Computed values

| formula | case | method | remark | C 1s core-level binding energy (CLBE, from the surface's pre-adsorption vacuum level, aligned to one measured peak) [eV] |
|---|---|---|---|---|
| CH3-terminated amorphous SiO2 (4.1 Si-CH3 nm⁻²) | surface C atom (bonded to 3 H, and to C of the adsorbate; 1.3 Å above the adsorbate-free surface's top heavy atom) beside reacted 3-hexyne (turned into C7H13 (with CH3 from the slab, on Si)), surface coverage 0.69 nm⁻² | HSE06 ΔSCF on r2SCAN+rVV10 geometries | its lab check passed, but had no case like this; one small patch, and a learned potential made the glass; other products may be lower | 289.75 |